Q: What does r²SCAN+rVV10 give for GaHf2Sb(100) surface [P2_1, monoclinic]?
A: The γ_surf is 0.8 J m-2.

Task: estimate the r²SCAN+rVV10 result for the (110) surface of MgAl2SiP4 [I-4] (remark: may be polar).
Answer: γ_surf 1.1 J m-2

Task: estimate the r2SCAN result for N3Ti4(31-1) surface [C2/m, monoclinic].
Answer: γ_surf 1.7 J m-2

Task: estimate the r²SCAN+rVV10 result for Ge2O6Sb(0001) surface [P-31m, trigonal].
Answer: γ_surf 0.5 J m-2

Q: What does r²SCAN+U+rVV10 give for Ca5Cl12Mn(133) surface [C2/m, monoclinic]?
A: The γ_surf is 0.3 J m-2.

Task: estimate the r2SCAN result for the (112) surface of Bi3IrO7 [Cmcm].
Answer: γ_surf 0.6 J m-2

Task: estimate the r2SCAN result for the (201) surface of LiIr3O8 [C2/m].
Answer: γ_surf 0.9 J m-2

Task: estimate the r2SCAN result for BaBi2Sn2(01-18) surface [R-3m, rhombohedral].
Answer: γ_surf 0.3 J m-2

Q: What does r²SCAN+rVV10 give for CsI6Ta(001) surface [C2/c, monoclinic]?
A: The γ_surf is 0.2 J m-2.

Task: estimate the r2SCAN result for BF7S(110) surface [I-42m, tetragonal].
Answer: γ_surf 0.0 J m-2

Task: estimate the r2SCAN result for MgP2Sn(210) surface [P-4m2, tetragonal].
Answer: γ_surf 0.8 J m-2

Task: estimate the r²SCAN+rVV10 result for AsCu3S3(10-11) surface [R3c, rhombohedral].
Answer: γ_surf 0.5 J m-2

Q: What does r2SCAN give for the (10-1) surface of ScGaTi2Sn2Nb2O16 [P2] (remark: perhaps lowered by a distortion)?
A: The γ_surf is 1.3 J m-2.

Task: estimate the r2SCAN result for GeO4Pb(100) surface [I4_1/a, tetragonal] (remark: may be polar).
Answer: γ_surf 0.9 J m-2

Q: What does r2SCAN give for BiCsSn(101) surface [Imm2, orthorhombic]?
A: The γ_surf is 0.2 J m-2.

Task: estimate the r²SCAN+rVV10 result for FeSSe(001) surface [Pbca, orthorhombic] (non-spin-polarized).
Answer: γ_surf 1.2 J m-2